DFT results

According to r²SCAN, aluminum oxide (P2₁/c) has an electron effective mass of 0.40 m_e.
According to r²SCAN, Ag₂CuAsO₄ (P1) has an electron effective mass of 0.93 m_e.
At the r²SCAN+rVV10 level, Tl5IBr4 (I4/mmm) shows an electron effective mass of 0.39 m_e.
According to r²SCAN+rVV10, In(HF₂)F₂ (C2/c) has an electron effective mass of 0.56 m_e.
According to r²SCAN+U, AlTiW₂O₈ (P1̄) has an electron effective mass of 3.70 m_e.
According to r²SCAN+rVV10, NpS₂Br₂ (C2/m) has an electron effective mass of 18.00 m_e.
At the r²SCAN+rVV10 level, K₆MgBr₈ (Fm3̄m) shows an electron effective mass of 0.42 m_e.
At the r²SCAN+rVV10 level, Na4CdP2 (R-3m) shows an electron effective mass of 0.23 m_e.